splitting of surface-bound HCOOH into surface-bound HCOO and H on the molybdenum (321) surface already carrying 2.4 cyclopentadienyl ligands per square nanometer, 1.67 nm² cell by optB88-vdW//rev-vdW-DF2 (remark: the same calculation in rev-vdW-DF2 missed its lab check on clean surfaces' barriers; the layer has a lower arrangement that the search missed; any barrier to entering the layer is left out) -> energy of the transition state relative to the gas-phase reactant -1.39 eV
reaction Rh(acac)(cod)* → Rh(cyclo[CH2CH2CHCHCH2CHCHCH])(acac)* + H* on Rh(211) precovered with 7.9 O per nm², 1.78 nm² cell, acac: acetylacetonate, cod: 1,5-cyclooctadiene by rev-vdW-DF2 (remark: this method missed its lab check on clean surfaces' barriers; the barrier may be too high, as the path starts above the reactants' lowest state; the surface itself rearranges; any barrier to entering the layer is left out) -> energy of the transition state relative to the gas-phase reactant -0.50 eV
CH$_{3}$CH$_{2}$OH(a) → CH$_{3}$CHOH(a) + H(a) on the Ru(0001) surface with a preadsorbed chlorine density of 5.9 atoms/nm², 1.02 nm² cell by r2SCAN+rVV10//rev-vdW-DF2 (remark: the same calculation in rev-vdW-DF2 missed its lab check on clean surfaces' barriers; any barrier to entering the layer is left out) -> energy of the transition state relative to the gas-phase reactant -0.19 eV